DFT results

DFT-r2SCAN gives Pd6AgGa (P4/mmm, No. 123) a unscreened plasma energy of free electrons of 5.53 eV, a least unscreened plasma energy over polarisations of 5.36 eV, a plasmonic quality −ε1/ε2 at 633 nm of 0.52, a sunlight absorbed by an opaque piece of 32 %, a daylight through a 10 nm film of 27 % and a width of hyperbolic range of 0.00 eV.
DFT-r2SCAN predicts that Ba2Pt4In3Sn (P-4m2) has a unscreened plasma energy of free electrons of 4.00 eV, a least unscreened plasma energy over polarisations of 2.47 eV, a lowest plasmon of 10.78 eV, a plasmonic quality −ε1/ε2 at 633 nm of 0.65, a sunlight absorbed by an opaque piece of 37 % and a daylight through a 10 nm film of 37 %.